m-hafnium oxide, carbon dopant on an oxygen site, net charge +3, oxygen site of coordination number 3, defect symmetry C1 | HSE06 at r²SCAN's lattice | mean C–O distance (defect C to 2 O neighbours): 1.388 Å